Formula & Space group & Method & ρ [g/cm^3] & Decomposition energy ΔE$_d$ (compound minus competing phases) [meV/atom] & Cohesive energy [eV atom⁻¹] \\
\hline
CuF$_3$He & R$\bar{3}$c & r2SCAN & 3.97 & 54 & 2.58 \\
Cl$_6$HfSn & P$\bar{3}$1c & r²SCAN+rVV10 & 3.91 & 17 & 4.05 \\